Computed values

When the reaction HBr* → Br* + H* on Al/Sc-terminated Al3Sc(111) precovered with 8.6 Br per nm² (1.16 nm² cell) is calculated with rev-vdW-DF2 (remark: the barrier may be too low, as DFT didn't follow the whole path), the breaking Br-H bond distance at the TS is 2.00 angstrom, the imaginary frequency of the transition state (magnitude, rigid slab) is 564 cm^-1, the q_Bader(ads) at the TS is -0.85 e and the zero-point energy contribution to the forward activation barrier is -0.07 eV.